Simulation summary

When the (111) CaF2-type Al2Pt surface (13.6 Å thin film) is calculated with MS2 (remark: doubtful: it includes the strain energy of another functional's geometry), the surface energy per unit area is 1.4 J/m². When the (11-20) CSiSn2 surface (#160) (5.8 Å thin film) is calculated with PET-OMat-S (machine-learned potential), the surface energy per unit area is 0.6 J/m². When the (110) surface of RuCoAl2 (P4/mmm) (8.2 Å film) is calculated with PW91 (remark: doubtful: it includes the strain energy of another functional's geometry), the surface energy per unit area is 2.1 J/m². When the (100) BaSn2Zn2 surface (#129) (4.7 Å thin film) is calculated with GGA-PBEsol, the surface energy per unit area is 0.7 J/m². We ran r²SCAN+D4 on the (100) surface of K2Au3 (Immm) (9.7 Å film) (remark: doubtful: it includes the strain energy of another functional's geometry) and found that its surface energy per unit area is 0.5 J/m². When the (101) surface of γ-TiAl (P4/mmm) (13.9 Å film) is calculated with GGA-PBE, the surface energy per unit area is 1.7 J/m². We ran GGA-PBE on the (110) half-Heusler NiSnTi surface (6.2 Å thin film) (remark: doubtful: it includes the strain energy of another functional's geometry) and found that its surface energy per unit area is 1.8 J/m². When the (11-20) AlB2-type B2Y surface (9.8 Å thin film) is calculated with r²SCAN, the surface energy per unit area is 2.1 J/m². When the (10-10) Pb3STe2 surface (#164) (7.8 Å thin film) is calculated with GGA-PBEsol (remark: doubtful: it includes the strain energy of another functional's geometry), the surface energy per unit area is 0.4 J/m². We ran TPSS on the (010) GeHfN2O surface (#9) (12.5 Å thin film) (remark: doubtful: it includes the strain energy of another functional's geometry) and found that its surface energy per unit area is 1.4 J/m². We ran GGA-PBE on the (010) NiPtV surface (#44) (3.7 Å thin film) and found that its surface energy per unit area is 2.7 J/m². When the (111) Ag3Ni surface (#221) (6.9 Å thin film) is calculated with PET-OMat-S (machine-learned potential), the surface energy per unit area is 0.9 J/m². When the (110) NNaO2 surface (#44) (11.9 Å thin film) is calculated with GGA-PBE, the surface energy per unit area is 0.2 J/m². When the (111) Th3Y surface (#221) (5.7 Å thin film) is calculated with GGA-PBEsol, the surface energy per unit area is 1.1 J/m². When the (111) AuCu3-type Bi3La surface (11.6 Å thin film) is calculated with vdW-DF2, the surface energy per unit area is 0.4 J/m². When the (11-20) S2SeZn3 surface (#156) (7.7 Å thin film) is calculated with GGA-PBEsol, the surface energy per unit area is 0.5 J/m². When the (001) surface of rock-salt BaSe (Fm-3m) (10.0 Å film) is calculated with PBE+D3 (remark: doubtful: it includes the strain energy of another functional's geometry), the surface energy per unit area is 0.4 J/m². We ran GGA-PBE on the (11-20) AsGaInN surface (#160) (3.7 Å thin film) and found that its surface energy per unit area is 0.0 J/m². When the (100) surface of NiSi (Pmmn) (13.3 Å film) is calculated with r²SCAN+rVV10, the surface energy per unit area is 1.9 J/m². We ran r²SCAN+SOC on the (100) MnP-type IrSi surface (16.7 Å thin film) (remark: doubtful: it includes the strain energy of another functional's geometry) and found that its surface energy per unit area is 2.7 J/m². We ran SevenNet-l3i5+D3(BJ) (machine-learned potential) on the (001) HfPdSi surface (#62) (11.3 Å thin film) and found that its surface energy per unit area is 2.6 J/m². We ran GGA-PBEsol on the (010) surface of GeSiO4 (Cmmm) (9.2 Å film) and found that its surface energy per unit area is 1.2 J/m². We ran PET-OMat-S (machine-learned potential) on the (100) CN2Nb3 surface (#12) (14.1 Å thin film) and found that its surface energy per unit area is 2.6 J/m². When the (100) surface of TiCd (P4/nmm) (4.3 Å film) is calculated with PET-OMat-S (machine-learned potential), the surface energy per unit area is 1.3 J/m². When the (11-20) C3Nb4 surface (#166) (7.8 Å thin film) is calculated with MEAM (force field), the surface energy per unit area is 2.5 J/m². When the (10-10) surface of Al6SbAs5 (P31m) (6.1 Å film) is calculated with PET-OMat-S+D3(BJ) (machine-learned potential), the surface energy per unit area is 0.9 J/m². When the (111) facet of auricupride (AuCu3) (6.4 Å thin film) is calculated with EAM (force field), the surface energy per unit area is 1.3 J/m². When the (110) surface of TiAuCu2 (P4/mmm) (6.7 Å film) is calculated with PET-OMat-S (machine-learned potential), the surface energy per unit area is 1.4 J/m². When the (001) surface of Pd2Au (Cmcm) (7.9 Å film) is calculated with GGA-PBEsol, the surface energy per unit area is 1.7 J/m². When the (001) HfGa2-type Al2Ti surface (18.2 Å thin film) is calculated with GGA-PBE, the surface energy per unit area is 1.6 J/m². We ran GGA-PBE on the (010) surface of WP2 (Cmc21) (16.7 Å film) (remark: doubtful: it includes the strain energy of another functional's geometry) and found that its surface energy per unit area is 1.4 J/m². We ran r²SCAN on the (11-20) CNbTi surface (#156) (7.6 Å thin film) and found that its surface energy per unit area is 2.9 J/m².